Task: estimate the r2SCAN+rVV10 result for a (11-1)-oriented surface of monoclinic Na2CaP2S6·8H2O (C2/c) (terminated by S over NaPS).
Answer: occupied surface-state level above the bulk VBM 1.46 eV, unoccupied surface-state depth (E_c − E_ss) 1.70 eV and average surface stress (f_xx + f_yy)/2 (positive in tension) 0.3 N/m

Q: What does DFT (r2SCAN) give for the (100) surface of Ba4Sn3O10 (I4/mmm) (ending in Ba4Sn3O10 over Ba4Sn3O10)?
A: The occupied surface-state level above the bulk VBM is 0.54 eV, the unoccupied surface-state depth (E_c − E_ss) is 0.46 eV and the average surface stress (f_xx + f_yy)/2 (positive in tension) is 1.8 N/m.